We ran PBE+D3 on delafossite CoPdO2 (R-3m) and found that its cell volume per atom is 10 A^3/atom.